| crystal | space group | method | shear elastic modulus [GPa] | Young modulus [GPa] |
|---|---|---|---|---|
| Ni2PtSe4 | R-3m | DFT-r2SCAN | 20 | 53 |